Computed values

With PBEsol on HSE06 geometries, we obtain for the F_{O}-F_{i} complex in bixbyite diindium trioxide (charge +1, spin 1/2, about C1 symmetry, nucleus: F with 3 In at 2.16 to 2.31 Å, 1 O at 2.39 Å and 1 F at 2.41 Å, part of the defect, 2.39 Å from the atom with the most spin) a net spin on the atom (in its Voronoi cell) of 0.033 electrons.

With r²SCAN on HSE06 geometries, we obtain for the B_{Si}-Sn_{Si} complex in low quartz (silicon(IV) oxide) (charge 0, spin 1/2, about C1 symmetry, nucleus: O with 1 B at 1.50 Å and 1 Sn at 1.97 Å, with the most spin) a net spin on the atom (in its Voronoi cell) of 0.517 electrons.

Calculations on the Al_{Si}-C_{N} complex in β-trisilicon tetranitride (charge +1, spin 1/2, on the N site with 3 Si at a mean 1.73 Å, about C1 symmetry, nucleus: Si with 3 N at 1.71 to 1.73 Å and 1 C at 1.93 Å, 1.93 Å from the atom with the most spin, the lower in isotropic coupling's size of 2 such) with DD-PBE0 on HSE06 geometries yield a net spin on the atom (in its Voronoi cell) of 0.008 electrons.

With HSE06 hybrid DFT, we obtain for Si_{i} in diamond cubic elemental silicon in Fd-3m, #227 (charge +1, spin 1/2, about C3v symmetry, nucleus: Si with 4 Si at 2.35 to 2.36 Å, 5.68 Å from the atom with the most spin, mean of 3 alike) (remark: this charge is never the stable one) a net spin on the atom (in its Voronoi cell) of 0.003 electrons and a net s spin on the atom (in its PAW sphere) of 0.002 electrons.

Calculations on a vacancy of Ga in zinc-blende GaAs in F-43m (charge -1, spin 1, about C3v symmetry, nucleus: As with 3 Ga at 2.43 Å, 3.63 Å from the atom with the most spin) with PBEsol on HSE06 geometries (remark: probably depends on the cell's size) yield a net spin on the atom (in its Voronoi cell) of 0.025 electrons.

With PBEsol on HSE06 geometries, we obtain for the In_{Hf}-Va_{O} complex in monoclinic hafnium(IV) oxide (charge -2, spin 1/2, on the O site with 3 Hf at a mean 2.08 Å, about C1 symmetry, nucleus: Hf with 7 O at 2.04 to 2.26 Å, 5.8 Å from the atom with the most spin) a net spin on the atom (in its Voronoi cell) of 0.011 electrons.

Calculations on the N_{O}-H_{i} complex in zircon-type hafnium(IV) silicate (charge -1, spin 1/2, about C1 symmetry, nucleus: O with 1 Si at 1.60 Å and 2 Hf at 2.18 to 2.22 Å, 2.18 Å from the atom with the most spin) with r²SCAN on HSE06 geometries (remark: this charge is never the stable one) yield a net spin on the atom (in its Voronoi cell) of 0.033 electrons.

With HSE06 hybrid DFT, we obtain for a vacancy of Ga next to interstitial F in wurtzite GaN in P63mc (charge -1, spin 1/2, about C1 symmetry, nucleus: F with 1 N at 1.44 Å, part of the defect, 2.51 Å from the atom with the most spin) a net spin on the atom (in its Voronoi cell) of 0.022 electrons, a net s spin on the atom (in its PAW sphere) of 0.001 electrons and a net p spin on the atom (in its PAW sphere) of 0.016 electrons.